We ran GGA-PBEsol on LaCu<sub>2</sub>Ga<sub>3</sub> [P6/mmm] (biaxially strained by -0.8% in the (10-10) plane) (remark: without LO-TO splitting) and found that its highest-frequency Γ mode without LO–TO splitting is 252 cm^-1.

We ran GGA-PBEsol on CaLa2Mg [P4mm] (remark: without LO-TO splitting) and found that its highest-frequency Γ mode without LO–TO splitting is 194 cm^-1.

When RhBiSe [P2<sub>1</sub>3] is calculated with PET-MAD-S 1.6 (machine-learned potential) (remark: without LO-TO splitting), the highest-frequency Γ mode without LO–TO splitting is 217 cm^-1.

We ran r²SCAN on AlB<sub>4</sub>P<sub>5</sub> [R3m] (remark: without LO-TO splitting) and found that its highest-frequency Γ mode without LO–TO splitting is 793 cm^-1.

When SrCuIn<sub>2</sub>Ge [I4mm] is calculated with GGA-PBEsol (remark: without LO-TO splitting), the highest-frequency Γ mode without LO–TO splitting is 229 cm^-1.

When Si4Ge3Sn [Cm] (-1% biaxial strain in the (001) plane) is calculated with GGA-PBEsol (remark: without LO-TO splitting), the highest-frequency Γ mode without LO–TO splitting is 494 cm^-1.

When LiO8 [Cm] (at 1.5 GPa) is calculated with r²SCAN (remark: without LO-TO splitting), the highest-frequency Γ mode without LO–TO splitting is 1544 cm^-1.

When alpha-WO<sub>3</sub> [P4/ncc] (+3% uniaxial strain parallel to [110]) is calculated with PET-OMAD-S (machine-learned potential) (remark: without LO-TO splitting), the highest-frequency Γ mode without LO–TO splitting is 1025 cm^-1.

We ran r²SCAN on Mg<sub>4</sub>TaNbN<sub>6</sub> [Cm] (at 7.5 GPa) (remark: without LO-TO splitting) and found that its highest-frequency Γ mode without LO–TO splitting is 854 cm^-1.

When Ni<sub>2</sub>CuAl [P4/mmm] is calculated with GGA-PBEsol (remark: without LO-TO splitting), the highest-frequency Γ mode without LO–TO splitting is 331 cm^-1.

When Rh<sub>3</sub>PtGa<sub>2</sub> [P2/m] (under biaxial strain of +3% in the (001) plane, other dimensions fixed) is calculated with r²SCAN (remark: without LO-TO splitting), the highest-frequency Γ mode without LO–TO splitting is 220 cm^-1.

When Ti<sub>2</sub>ZrNi<sub>4</sub>Sb<sub>4</sub> [I-42m] (shear strain of +3% between the [100] and [001] directions) is calculated with GGA-PBEsol (remark: without LO-TO splitting), the highest-frequency Γ mode without LO–TO splitting is 280 cm^-1.